DFT results

| Crystal | Symmetry | System | Method | Remark | Result |
|---|---|---|---|---|---|
| Cd2GaNbO6 | P21/c | - | r²SCANh, of the electrons alone, at long wavelengths | - | birefringence magnitude 0.024; index of refraction 2.205 |
| KSb2Se4 | P-1 | - | r²SCAN+rVV10 | - | magnetization M 0.0 μB/atom |
| BeCr2O4 | Pnma | temperature: 600 | r²SCAN+U | without scattering by spins | maximum directional κL at 600 K from the r2SCAN+U phonon Boltzmann transport equation 21.88 W/mK; average lattice thermal conductivity of the isotopically pure crystal at 600 K (BTE, r2SCAN+U) 19.59 W/mK; lattice thermal conductivity along the a axis at 600 K from the Boltzmann transport equation with r2SCAN+U 16.50 W/mK; κ_lat,b (600 K, BTE, r²SCAN+U) 19.91 W/mK; c-axis lattice thermal conductivity at 600 K from the Boltzmann transport equation with r2SCAN+U 21.88 W/mK |
| ordered W0.75Mo0.25Se2 | P-6m2 | - | r²SCAN+rVV10 | without LO-TO splitting | top zone-centre optical mode 355 cm^-1 |
| Sr5P3H | P63/mcm | (10-12) face | r²SCAN+rVV10 | - | surface energy γ 0.8 J/m2 |
| NaCl-type lutetium nitride | - | temperature: 300 | HSE06 | - | phonon thermal conductivity along c at 300 K from Boltzmann transport calculations with the HSE06 hybrid functional 30.40 W/mK |
| Y2HfO5 | C2/c | (310) surface | r2SCAN | - | surface energy γ 1.0 J/m2 |
| PbLuMn2Te8 | P4mm | - | PBEsol | - | maximum local magnetic moment 3.67 μB; volume magnetization μ0M 0.00 T; absolute value of the spin polarization at EF 0.00 %; min(E_non-FM) − EFM -490 meV per magnetic atom |
| 4H-indium antimonide | - | (10-16) face | r2SCAN | - | surface energy γ 0.5 J/m2 |
| Tl4In8SnSi2Te19 | C2 | temperature: 300 | r²SCAN+rVV10 | - | lattice contribution to the thermal conductivity at 300 K, maximized over direction (Boltzmann equation, r2SCAN functional) 0.32 W/mK; r2SCAN-BTE orientationally averaged lattice thermal conductivity at 300 K in the isotopically pure limit 0.26 W/mK; four-phonon contribution to the total scattering rate of heat-carrying phonons at 300 K (BTE, r2SCAN) 14.6 %; Λ50 at 300 K (phonon BTE, r2SCAN) 28.2 nm; BTE-calculated LTC along the a axis at 300 K using r2SCAN 0.31 W/mK; κ_lat,b (300 K, BTE, r2SCAN) 0.23 W/mK |
| Hf2CN | P4/mmm | - | r2SCAN | - | calculated density 13.22 g/cm³; ΔE vs. competing phases 12 meV atom⁻¹; cohesive energy 7.84 eV atom⁻¹; electronic density of states at the Fermi level N(EF) 0.21 per eV per atom |
| TaRhGe | F-43m | (110) face | r²SCAN+rVV10 | - | WF 4.4 eV |
| Cs7Ag3 | P-3m1 | (01-13) face | PBEsol | - | surface energy γ 0.1 J/m2 |
| Ba2HfNbO6 | Fm-3m | (110) face | PBEsol | - | surface energy γ 1.4 J/m2 |
| Ni2Ga2Ge2O9 | P-3c1 | - | r²SCAN+U | - | maximum local magnetic moment 1.67 μB; volume magnetization μ0M 0.00 T; min(E_non-FM) − EFM -3 meV per magnetic atom |
| Tl2PtSe2 | Pbam | - | r²SCAN+rVV10 | - | calculated density 9.80 g/cm³; ΔE vs. competing phases 11 meV atom⁻¹; cohesive energy 3.66 eV atom⁻¹ |